Calculations on tetragonal BeIn₆As₄Se₄ (P4̄2m) with r²SCAN+rVV10 yield a net moment of 0.0 μB per atom.
Calculations on La3NiRh2P3 (P63/mmc) with DFT (r2SCAN) yield a net moment of 0.0 μB per atom.
Calculations on orthorhombic CuInSeS (Pmm2) with DFT (r2SCAN) yield a net moment of 0.0 μB per atom.
Calculations on hexagonal SrAl₂O(BO₃)₂ (P6̄) with DFT (r2SCAN) yield a net moment of 0.0 μB per atom.
Calculations on monoclinic Sr₄Mg₈In₃Ga₃Al₂N₁₆ (Cm) with DFT (r2SCAN) yield a net moment of 0.0 μB per atom.
With r²SCANh, we obtain for rhombohedral Zn₃BeS₄ (R3m) a net moment of 0.0 μB per atom.
Calculations on tetragonal LiBa₂C₃F (P4/mbm) with DFT (r2SCAN) yield a net moment of 0.0 μB per atom.
Calculations on monoclinic RuRh₃Be₁₆Al₄ (Pm) with DFT (r2SCAN) yield a net moment of 0.0 μB per atom.
With hybrid DFT (HSE06), we obtain for triclinic Al₁₁O₁₅N (P1) a net moment of 0.0 μB per atom.
Calculations on rhombohedral GaSiAsSe (R3m) with DFT (r2SCAN) yield a net moment of 0.0 μB per atom.
With DFT (r2SCAN), we obtain for monoclinic Mg₆NbO₈ (P2/c) a net moment of 0.0 μB per atom.
With DFT (r2SCAN), we obtain for orthorhombic Os₃O₈ (Cmmm) (remark: the magnetic order is undecided) a net moment of 0.0 μB per atom.
Calculations on rhombohedral BeB₂O₄ (R3̄) with DFT (r2SCAN) yield a net moment of 0.0 μB per atom.
With DFT (r2SCAN), we obtain for cubic Co₂PdTe₄ (Fd3̄m) a net moment of 0.0 μB per atom.
With r²SCANh, we obtain for cubic PbZrO₃ (Pm3̄m) a net moment of 0.0 μB per atom.
Calculations on NiBeAs (F-43m) with DFT (r2SCAN) yield a net moment of 0.0 μB per atom.
With r²SCAN+rVV10, we obtain for rhombohedral MgPo (R3̄m) a net moment of 0.0 μB per atom.
With r²SCAN+rVV10, we obtain for Cs2BeSnTe4 (Fddd) a net moment of 0.0 μB per atom.
Calculations on trigonal Na₂LuO₂ (P3̄m1) with r²SCAN+rVV10 yield a net moment of 0.0 μB per atom.
Calculations on orthorhombic NaInSb₂ (Aem2) with r²SCAN+rVV10 yield a net moment of 0.0 μB per atom.
Calculations on rhombohedral Ca₂HfSnO₆ (R3) with DFT (r2SCAN) yield a net moment of 0.0 μB per atom.
Calculations on orthorhombic Ca₃LaGe₄ (Imm2) with DFT (r2SCAN) yield a net moment of 0.0 μB per atom.
With DFT (r2SCAN), we obtain for rhombohedral CeTa₃S₆ (R32) (remark: the magnetic order is undecided) a net moment of 0.1 μB per atom.
With DFT (r2SCAN), we obtain for monoclinic Hg₂GaC (P2₁/c) a net moment of 0.0 μB per atom.
Calculations on double perovskite Ca₃WO₆ with hybrid DFT (HSE06) yield a net moment of 0.0 μB per atom.
Calculations on h-YInO₃ with DFT (r2SCAN) yield a net moment of 0.0 μB per atom.
With DFT (r2SCAN), we obtain for skutterudite Ge₃Ir₂Se₃ a net moment of 0.0 μB per atom.
With DFT (r2SCAN), we obtain for NaCoAs (P4/nmm) (remark: the magnetic order is undecided) a net moment of 0.0 μB per atom.
Calculations on orthorhombic Al₂Te₃ (Imm2) with r²SCAN+rVV10 yield a net moment of 0.0 μB per atom.
Calculations on Zr3O4 (Amm2) with DFT (PBEsol) yield a net moment of 0.0 μB per atom.
With DFT (r2SCAN), we obtain for orthorhombic RaRuO₄ (Pnma) a net moment of 0.0 μB per atom.
Calculations on rhombohedral TlPbZrTaO₆ (R3m) with hybrid DFT (HSE06) yield a net moment of 0.0 μB per atom.